Within DFT-HSE06, an O vacancy holding one H in amorphous In-Sn oxide (In:Sn = 9:1) (remark: a learned potential made the glass; not checked against measurements; leaves out levels buried in the valence band; some of its traps are shallow in r2SCAN, and may ionise in a larger cell) is found to have a site-to-site spread (SD) of the occupied defect Kohn-Sham eigenvalue, charge state -1 of 0.28 eV.
Within DFT-r2SCAN, oxygen vacancy in 3:1:2 amorphous In-Mg-Zn oxide (In:Mg:Zn cation ratio) (remark: a learned potential made the glass; probably too shallow; leaves out levels buried in the valence band; some of its traps are shallow in r2SCAN, and may ionise in a larger cell) is found to have a site-to-site spread (SD) of the occupied defect Kohn-Sham eigenvalue, charge state 0 of 0.26 eV.